At the r2SCAN+rVV10 with HSE06 band edges level, Pm-3m YZn(110) on F-43m BeS(110) (remark: this method failed a lab check: a barrier's change between two metals on one substrate) shows an E<sub>c</sub> − E<sub>F</sub> at the interface of 0.992 eV and an E<sub>F</sub> − E<sub>v</sub> at the interface of 3.09 eV.
At the r2SCAN+rVV10 with HSE06 band edges level, a LaCuO<sub>3</sub>(10-14) (R-3c) contact to CaTiO<sub>3</sub>(001) (Pnma) (remark: this method failed a lab check: a barrier's change between two metals on one substrate) shows an E<sub>c</sub> − E<sub>F</sub> at the interface of 2.16 eV and an E<sub>F</sub> − E<sub>v</sub> at the interface of 1.77 eV.
At the r2SCAN+rVV10 with HSE06 band edges level, Ta(110) on Y2O3(110) (bixbyite structure) shows an E<sub>c</sub> − E<sub>F</sub> at the interface of 1.55 eV.
According to r2SCAN with hybrid band edges, amorphous Ti<sub>0.2</sub>Si<sub>0.8</sub>O<sub>2</sub>/GaN (remark: a learned potential made the glass; this method failed a lab check: barrier for electrons) has a conduction band discontinuity (Ti0.2Si0.8O2 minus GaN) of 2.22 eV.
According to r2SCAN+rVV10 with HSE06 band edges, a C(0001) (P6<sub>3</sub>/mmc) contact to MgS(100) (Fm-3m) (remark: this method failed a lab check: a barrier's change between two metals on one substrate) has an E<sub>c</sub> − E<sub>F</sub> at the interface of 2.36 eV and an E<sub>F</sub> − E<sub>v</sub> at the interface of 1.47 eV.
According to r2SCAN+rVV10 with HSE06 band edges, a PdCoO<sub>2</sub>(01-12) (R-3m) contact to AlSb(110) (F-43m) (remark: this method failed a lab check: a barrier's change between two metals on one substrate) has an E<sub>c</sub> − E<sub>F</sub> at the interface of 0.867 eV and an E<sub>F</sub> − E<sub>v</sub> at the interface of 0.687 eV.
At the r2SCAN+rVV10 with HSE06 band edges level, an In(101) (I4/mmm) contact to CuScS<sub>2</sub>(11-20) (P3m1) (remark: this method failed a lab check: a barrier's change between two metals on one substrate) shows an E<sub>c</sub> − E<sub>F</sub> at the interface of 0.674 eV and an E<sub>F</sub> − E<sub>v</sub> at the interface of 1.17 eV.
At the r2SCAN+rVV10 with HSE06 band edges level, a Pt<sub>6</sub>Si<sub>5</sub>(001) (P2<sub>1</sub>/m) contact to MgCl<sub>2</sub>(0001) (P-3m1) (remark: this method failed a lab check: a barrier's change between two metals on one substrate) shows an E<sub>c</sub> − E<sub>F</sub> at the interface of 2.32 eV and an E<sub>F</sub> − E<sub>v</sub> at the interface of 4.69 eV.
According to r2SCAN+rVV10 with HSE06 band edges, P-31c Ti3O(10-10) on R-3 MgPdF6(01-12) (remark: this method failed a lab check: a barrier's change between two metals on one substrate) has an E<sub>c</sub> − E<sub>F</sub> at the interface of 1.14 eV and an E<sub>F</sub> − E<sub>v</sub> at the interface of 3.09 eV.
According to r2SCAN+rVV10 with HSE06 band edges, La<sub>2</sub>SiO<sub>5</sub>(−101) (X1 oxyorthosilicate type) covered by Ir(001) has an E<sub>c</sub> − E<sub>F</sub> at the interface of 3.46 eV.
According to r2SCAN+rVV10 with HSE06 band edges, a Ru(10-11) (P6<sub>3</sub>/mmc) contact to ZnS(110) (F-43m) (remark: this method failed a lab check: a barrier's change between two metals on one substrate) has an E<sub>c</sub> − E<sub>F</sub> at the interface of 0.867 eV and an E<sub>F</sub> − E<sub>v</sub> at the interface of 2.54 eV.
According to r2SCAN+rVV10 with HSE06 band edges, a ScSe(100) (Fm-3m) contact to BN(0001) (P6<sub>3</sub>/mmc) (remark: this method failed a lab check: a barrier's change between two metals on one substrate) has an E<sub>c</sub> − E<sub>F</sub> at the interface of 1.64 eV and an E<sub>F</sub> − E<sub>v</sub> at the interface of 3.87 eV.
At the r2SCAN+rVV10 with HSE06 band edges level, an Ag<sub>3</sub>Sn(001) (Pmmn) contact to BeS(110) (F-43m) (remark: this method failed a lab check: a barrier's change between two metals on one substrate) shows an E<sub>c</sub> − E<sub>F</sub> at the interface of 1.88 eV and an E<sub>F</sub> − E<sub>v</sub> at the interface of 2.20 eV.
At the r2SCAN+rVV10 with HSE06 band edges level, Fm-3m Al(100) on Fd-3m ZnGa2O4(100), fit 4 (remark: this method failed a lab check: a barrier's change between two metals on one substrate) shows an E<sub>c</sub> − E<sub>F</sub> at the interface of 0.179 eV and an E<sub>F</sub> − E<sub>v</sub> at the interface of 4.24 eV.
At the r2SCAN+rVV10 with HSE06 band edges level, a Ti(0001) (P6<sub>3</sub>/mmc) contact to NaBr(100) (Fm-3m), fit 2 (remark: this method failed a lab check: a barrier's change between two metals on one substrate) shows an E<sub>c</sub> − E<sub>F</sub> at the interface of 0.583 eV and an E<sub>F</sub> − E<sub>v</sub> at the interface of 4.75 eV.
According to r2SCAN with HSE06 band edges, TiGe2 on InGaAs2(110) (remark: this method failed a lab check: a barrier's change between two contacts on one III–V crystal; this method failed a lab check: a barrier's change between two nitrides or other such compounds on Si or Ge) has an E<sub>c</sub> − E<sub>F</sub> at the interface of 0.00407 eV and an E<sub>F</sub> − E<sub>v</sub> at the interface of 0.515 eV.
At the r2SCAN+rVV10 with HSE06 band edges level, an I4/mmm indium (101)/Fm-3m rubidium hexachloroplatinate (111) stack (remark: this method failed a lab check: a barrier's change between two metals on one substrate) shows an E<sub>c</sub> − E<sub>F</sub> at the interface of 0.576 eV and an E<sub>F</sub> − E<sub>v</sub> at the interface of 2.44 eV.
At the r2SCAN with HSE06 band edges level, BeTe(110) covered by Ba (remark: this method failed a lab check: a barrier's change between two contacts on one III–V crystal; this method failed a lab check: a barrier's change between two nitrides or other such compounds on Si or Ge) shows an E<sub>c</sub> − E<sub>F</sub> at the interface of 0.984 eV and an E<sub>F</sub> − E<sub>v</sub> at the interface of 1.42 eV.
According to r2SCAN with HSE06 band edges, GaSb(001) covered by Rh<sub>2</sub>Si (remark: this method failed a lab check: a barrier's change between two contacts on one III–V crystal; this method failed a lab check: a barrier's change between two nitrides or other such compounds on Si or Ge) has an E<sub>c</sub> − E<sub>F</sub> at the interface of 0.529 eV and an E<sub>F</sub> − E<sub>v</sub> at the interface of 0.00863 eV.
At the r2SCAN with HSE06 band edges level, GaAs(110) covered by YAs (remark: this method failed a lab check: a barrier's change between two contacts on one III–V crystal; this method failed a lab check: a barrier's change between two nitrides or other such compounds on Si or Ge) shows an E<sub>c</sub> − E<sub>F</sub> at the interface of 0.825 eV and an E<sub>F</sub> − E<sub>v</sub> at the interface of 0.401 eV.
According to r2SCAN+rVV10 with HSE06 band edges, a NbN(10-10) (P-6m2) contact to Li<sub>2</sub>Se(110) (Fm-3m) (remark: this method failed a lab check: a barrier's change between two metals on one substrate) has an E<sub>c</sub> − E<sub>F</sub> at the interface of 2.78 eV and an E<sub>F</sub> − E<sub>v</sub> at the interface of 0.894 eV.
At the r2SCAN with HSE06 band edges level, InAs(110) covered by NiAl (remark: this method failed a lab check: a barrier's change between two contacts on one III–V crystal; this method failed a lab check: a barrier's change between two nitrides or other such compounds on Si or Ge) shows an E<sub>c</sub> − E<sub>F</sub> at the interface of -0.495 eV and an E<sub>F</sub> − E<sub>v</sub> at the interface of 0.744 eV.
According to r2SCAN+rVV10 with HSE06 band edges, an YSi<sub>2</sub>(10-11) (P6/mmm) contact to NaBr(100) (Fm-3m) (remark: this method failed a lab check: a barrier's change between two metals on one substrate) has an E<sub>c</sub> − E<sub>F</sub> at the interface of 2.03 eV and an E<sub>F</sub> − E<sub>v</sub> at the interface of 3.31 eV.
According to r2SCAN with HSE06 band edges, ZnS(110) covered by Cu (remark: this method failed a lab check: a barrier's change between two contacts on one III–V crystal; this method failed a lab check: a barrier's change between two nitrides or other such compounds on Si or Ge) has an E<sub>c</sub> − E<sub>F</sub> at the interface of 1.53 eV and an E<sub>F</sub> − E<sub>v</sub> at the interface of 1.83 eV. Experimentally, Cu on ZnS has a Schottky barrier for electrons of 1.75 eV (300 K, n-type).